Task: estimate the r²SCAN result for Mg15HgCd8Te8Se16 (11-1) (P1).
Answer: γ_surf 0.4 J/m2

Task: estimate the r²SCAN result for a single tantalum impurity atom in scandium digermanide (ScGe2) (Cmcm).
Answer: tantalum heat of solution -0.62 eV, heat of solution of tantalum at its solubility limit 0.25 eV, misfit volume of Ta -8.8 Å3 and Ta–vacancy binding energy 0.09 eV